Simulation summary

Formula; Space group; Theory; Shear modulus μ [GPa]; Modulus of elasticity in tension [GPa]
Ti₄F₁₅; P2₁; r2SCAN+U+rVV10; 13; 32
Pd20Te7; R-3; r²SCAN; 23; 65
Ag2TiAl; P4mm; r²SCAN; 51; 133
Heusler Co₂FeGa; -; r²SCAN; 105; 269
PdPt3As5P3; R3; r²SCAN; 102; 252
Sr₂CuSIF₂; P4/nmm; r²SCAN; 17; 42
Zn₃TeS₂; Cc; r2SCAN+rVV10; 31; 82
Rb₃YF₆; Ia3̄; r2SCAN+rVV10; 10; 26
LiCu4In; F-43m; r²SCAN; 25; 70
Cu₂Cd₂Zn₅GeS₁₀; C2; r2SCAN+rVV10; 30; 80
Co7Ge2; C2/m; r²SCAN; 57; 156
Sc₃₅GeN₃₁; P4mm; r²SCAN; 121; 295